Compound, Theory, Mean Bader charge (Tl) [e], Mean Bader charge (Sb) [e], Mean Bader charge (S) [e]
weissbergite (thallium antimony sulfide), r2SCAN+rVV10, 0.62, 1.20, -0.91